Computed values

r²SCAN predicts that TbAl (space group Pm-3m) has a bulk modulus of 67 GPa. r²SCAN predicts that CoRuPS (space group Pmn21) has a volume of 14 Å^3/atom. phonons at Γ and the response to a field (r2SCAN+rVV10) gives pyrite-type CdS2 (temperature: 900, bands: hse06, carriers: electrons, doping: 19) an εs (AMSET input) of 12.6 and an effective polar optical phonon energy ħω_po of 25 meV. PBEsol predicts that KAu5 (space group P6/mmm) has an e-ph-limited resistivity at 300 K, minimised over current direction of 6.23 uOhm cm, an electrical resistivity anisotropy ratio (max/min) of 2.02, a phonon contribution to the electrical resistivity at 77 K (Ziman formula) of 2.11 uOhm cm, a temperature coefficient of the phonon-limited resistivity at 300 K of 0.340 % per K, an electron momentum relaxation time at 300 K (Drude model) of 17.6 fs and a Drude plasma frequency ωp from PBEsol of 5.44 eV. Meep, on r2SCAN with the gap of HSE06 predicts that magnesium telluride (space group R3m) has a wire grid polarizer contrast ratio at 193 nm of 26.5 dB and a wire-grid polarizer transmittance at 193 nm of 29 %. r²SCAN predicts that YI3 (space group R-3c) has a bulk modulus of 16 GPa. r²SCAN gives Sr5Hf2Ta11Fe8Ru4Sb13S5 (space group P-4m2) a bulk modulus of 122 GPa. r2SCAN+rVV10 gives potassium pentavanadate (space group P-1) a calculated density of 3.00 g/cm^3, an energy above the lowest-energy combination of other phases of 41 meV per atom and an E_coh per atom of 5.59 eV/atom.